First-principles data

| formula | case | method | remark | energy of the transition state relative to the neutral dangling bond alone and HCl in the gas [eV] |
|---|---|---|---|---|
| a Ge dangling bond (backed by two Ge and one Si) near the interface of SiO2 on relaxed Si0.25Ge0.75(001) | 0.5 Å into the Si0.25Ge0.75 from interface 2, total charge 0, reaction: Ge• + HCl → Ge-Cl + H | r2SCAN meta-GGA | one path at one site in one model; a route with other bond changes is lower; not checked against measurements | 1.13 |